Simulation summary

When electrons in the conduction band of Cs2TeI6 [Fm-3m, cubic] is calculated with r2SCAN + spin-orbit coupling, the S at carrier concentration 1e+18 cm⁻³ and T = 600 K is -548 uV/K, the S at carrier concentration 1e+19 cm⁻³ and T = 600 K is -351 uV/K, the S at carrier concentration 1e+20 cm⁻³ and T = 600 K is -168 uV/K and the S at carrier concentration 1e+21 cm⁻³ and T = 600 K is -38 uV/K.
When YScGe2O7 [C2] is calculated with r2SCAN, the static εr is 11.
We ran r2SCAN + spin-orbit coupling on holes in CuLa4LiO8 [Cmmm, orthorhombic] (remark: The undoped crystal's own electrons and holes change the coefficient by 10 μV/K or more up to 10¹⁹ per cm³ at 900 K, and the second set's often at heavier doping and lower temperature too. Those values hang on the gap, and on giving electrons and holes the same relaxation time. r2SCAN usually makes a gap too narrow. HSE06 gives these bands a gap of 2.64 eV) and found that its S at carrier concentration 1e+18 cm⁻³ and T = 600 K is 735 uV/K, its S at carrier concentration 1e+19 cm⁻³ and T = 600 K is 537 uV/K, its S at carrier concentration 1e+20 cm⁻³ and T = 600 K is 338 uV/K and its S at carrier concentration 1e+21 cm⁻³ and T = 600 K is 142 uV/K.
When SnIrNb [F-43m, cubic] is calculated with r2SCAN, the mean on-site force constant Φii of Nb is 222 N/m, the mean on-site force constant Φii of Ir is 255 N/m and the mean on-site force constant Φii of Sn is 200 N/m.
When CdLiBO3 [P-1, triclinic] (T = 300 K) is calculated with r2SCAN, the lattice contribution to the thermal conductivity is 6.1 W m-1 K-1, the κL (isotopically pure) is 6.3 W m-1 K-1, the lattice thermal conductivity at a grain size of 100 nm is 3.3 W m-1 K-1, the lattice thermal diffusivity αL is 2.4 mm²/s, the CV per unit volume is 2.52 MJ/(m³ K) and the heat-capacity-weighted anharmonic linewidth-to-frequency ratio in percent is 2.6.
We ran HSE06 on PtCs3H5 [P4/mbm, tetragonal] and found that its high-frequency dielectric constant ε∞ is 3.14, its refractive index is 1.77, its birefringence Δn is 0.053, its sub-bandgap reflectance is 0.078 and its αe is 20.6 Å³ per formula unit.
When TaSnScO6 [P4_2nm, tetragonal] is calculated with r2SCAN, the rms thermal displacement of O atoms parallel to c at 298 K is 0.067 angstrom and the root-mean-square displacement of oxygen perpendicular to the c axis at 298 K is 0.077 angstrom.
We ran r2SCAN + spin-orbit coupling on cubic SnBaO3 and found that its intrinsic charge-carrier density (ni, 900 K) is 6.4e+15 cm^-3.